DFT results

a 2-atom antimony cluster on the bare (0001) face of β-Si3N4 (lowest form found, unreacted with the surface) was studied in rev-vdW-DF2 (remark: the same calculation in r2SCAN+rVV10 missed its lab check; the surface is metastable, as it has a lower form), where its E_b/n relative to isolated adatoms (positive = attractive) equals 0.73 eV, its detachment energy of one atom to an isolated adatom equals 1.47 eV and its E_bind per atom, free-atom reference (positive = stable) equals 3.87 eV. Nb_6 on clean Ge(100)-p(2×2) with buckled dimers (lowest form found, unreacted with the surface) was studied in r2SCAN+rVV10 (remark: this method missed its lab check; may include a change of the surface itself; an atom lies within the surface; a larger cell may hold a lower, longer shape; rests on an intact structure that is metastable against reacting with the surface), where its E_b/n relative to isolated adatoms (positive = attractive) equals 0.11 eV, its detachment energy of one atom to an isolated adatom equals -0.04 eV, its energy per atom relative to the bulk metal equals 0.94 eV, its E_bind per atom, free-atom reference (positive = stable) equals 5.82 eV, its binding energy relative to separate adsorbed clusters of 4 and 2 atoms (positive if bound) equals -0.04 eV and its binding energy relative to separate adsorbed clusters of 3 and 3 atoms (positive if bound) equals 0.60 eV.